{"compound": "CsFeMo2O8", "space_group": "P-3m1, no. 164", "method": "r2SCAN+U", "shortest Mo–O distance [Å]": 1.72, "shortest Fe–O distance [Å]": 2.00, "shortest Cs–O distance [Å]": 3.26}
{"compound": "Tl2Cu2Hf3Se8", "space_group": "C2/m, no. 12", "method": "r2SCAN+rVV10", "mean atomic volume [Å3/atom]": 24}
{"compound": "Cs3Ho3NpS8", "space_group": "R-3m, no. 166", "method": "r2SCAN+rVV10 shifted to the HSE06 gap", "ordinary-ray index of refraction at a wavelength of 589 nm": 2.23, "refractive index nc at 589 nm": 2.09}
{"compound": "C8H10Cd2N4O10S", "space_group": "P-1, no. 2", "method": "r2SCAN+rVV10", "shortest O–S distance [Å]": 1.47, "shortest Cd–O distance [Å]": 2.23}
{"compound": "NH4PbCl3", "space_group": "R3, no. 146", "method": "r²SCAN", "Bader partial charge averaged over N sites [e]": -1.15, "Bader partial charge averaged over H sites [e]": 0.49, "Bader partial charge averaged over Pb sites [e]": 1.34, "Bader partial charge averaged over Cl sites [e]": -0.72}
{"compound": "Yb3Co", "space_group": "Pnma, no. 62", "method": "r²SCAN", "Co spin moment magnitude (with SOC) [μ_B]": 1.23}
{"compound": "SrYPd4", "space_group": "F-43m, no. 216", "method": "r²SCAN", "absorption cross section per unit volume of a small sphere in water from 400 to 700 nm [μm²/μm³]": 17, "absorption cross section per unit volume of a small sphere in water from 700 to 1350 nm [μm²/μm³]": 4.8}
{"compound": "YPt3Sb", "space_group": "I4mm", "method": "r²SCAN", "L*": 77, "a* (CIELAB colour)": -1, "yellowness (b*)": 0.00, "colour coordinate C* (CIELAB)": 1}
{"compound": "Cs2KInBi2", "space_group": "Ibam, no. 72", "method": "r2SCAN+rVV10", "theoretical smallest same-k valence-to-conduction gap with SOC [eV]": 0.31}
{"compound": "MgNbVO6", "space_group": "P4_2nm, no. 102", "method": "r²SCAN", "splitting of the top two valence bands [eV]": 0.21}
{"compound": "YPtCuAl2", "space_group": "I4mm, no. 107", "method": "r²SCAN", "Y 4d orbital occupancy per atom": 2.0, "centroid of the occupied Y 4d PDOS (EF = 0) [eV]": -2.50, "Pt 5d orbital occupancy per atom": 9.1, "centroid of the occupied Pt 5d PDOS (EF = 0) [eV]": -4.00, "Cu 3d orbital occupancy per atom": 9.7, "centroid of the occupied Cu 3d PDOS (EF = 0) [eV]": -3.62}
{"compound": "Ti2Sn(PO4)3", "space_group": "R-3c", "method": "r2SCAN+U", "Ti 3d orbital occupancy per atom": 2.0, "occupied Ti 3d band center relative to the valence band maximum [eV]": -5.20, "Sn 5s orbital occupancy per atom": 1.9, "occupied Sn 5s band center relative to the valence band maximum [eV]": -5.46, "Sn 5p orbital occupancy per atom": 0.8, "occupied Sn 5p band center relative to the valence band maximum [eV]": -6.28}
{"compound": "AgBiCr4O14", "space_group": "I4, no. 79", "method": "r²SCAN", "Ag 4d orbital occupancy per atom": 9.8, "occupied Ag 4d band center relative to the valence band maximum [eV]": -0.81, "Bi 6s orbital occupancy per atom": 1.8, "occupied Bi 6s band center relative to the valence band maximum [eV]": -7.92, "Bi 6p orbital occupancy per atom": 1.0, "occupied Bi 6p band center relative to the valence band maximum [eV]": -4.83}
{"compound": "Ca5Pt3", "space_group": "I4/mcm", "method": "r²SCAN", "interband imaginary permittivity ε″ at 0.5 eV": 56, "interband imaginary permittivity ε″ at 0.75 eV": 28, "interband imaginary permittivity ε″ at 1 eV": 30, "interband imaginary permittivity ε″ at 1.25 eV": 22, "interband imaginary permittivity ε″ at 1.5 eV": 16, "interband imaginary permittivity ε″ at 2 eV": 13}
{"compound": "C7H6N4Zn", "space_group": "C2/c, no. 15", "method": "r2SCAN+rVV10", "Bader partial charge averaged over Zn sites [e]": 1.25, "Bader partial charge averaged over C sites [e]": 0.26, "Bader partial charge averaged over N sites [e]": -0.86, "Bader partial charge averaged over H sites [e]": 0.06}
{"compound": "NbON", "space_group": "C2/m", "method": "r²SCAN", "elastic stiffness C46 [GPa]": -3.8}